trigonal IrGe₄ (P3₁21), tin atom occupying a germanium lattice site (site 2 of 3), sublattice concentration 1/24
functional: LDA
remark: doubtful: it includes the strain energy of another functional's geometry
substitution energy: 0.2 eV

tetragonal MgZr₃ (P4/mmm), neutral zirconium monovacancy (next to 12 Zr), magnesium-rich, 36 atoms/cell
functional: PET-MAD-S 1.6 (machine-learned potential)
defect formation energy: 2.3 eV

monoclinic MgCdSSe (Pm), arsenic atom occupying a sulfur lattice site (next to 3 Cd and 1 Mg), sublattice concentration 1/8
functional: PET-OMAD-S (machine-learned potential)
substitution energy: 2.3 eV

trigonal Ba₆NiAu(10-10) slab (P-31c), 13.3 Å thick layer
functional: HSE06
density of states within about 0.2 eV of the Fermi energy: 0.714 states/eV per atom